First-principles data

a mean-field microkinetic model on optB88-vdW//rev-vdW-DF2 (worse than guessing on published processes) gives thermal ALD of Ru on the Ru(0001) surface from alternating pulses of [RuCl2(CO)3]2 and (CH3)3CNH2 (doses: 10 Pa for 2 s then 100 Pa for 10 s, with 5 s purges) (remark: this model missed its lab check; the model has no sink for the precursor's carbon, so any that stays limits growth; no growth of Ru; that may be false, as this functional puts deposition too far uphill) a net GPC (Ru, 100 °C) of 0.00 atoms/nm² and a net GPC (Ru, 200 °C) of 0.00 atoms/nm². a mean-field microkinetic model on RPBE//rev-vdW-DF2 (worse than guessing on published processes) gives thermal ALD of RuSi on Ru/Si-terminated CsCl-type RuSi(110) from Ru(acac)3, then SiH3Cl (doses: 10 Pa for 2 s then 100 Pa for 10 s, with 5 s purges, acac: acetylacetonate) (remark: this model missed its lab check; the model has no sink for the precursor's carbon, so any that stays limits growth; saturation is unsure, as dense layers rebuild the surface; no growth of RuSi; that may be false, as this functional puts deposition too far uphill) a net GPC (Ru, 400 °C) of 0.00 atoms/nm² and a net GPC (Si, 400 °C) of 0.00 atoms/nm².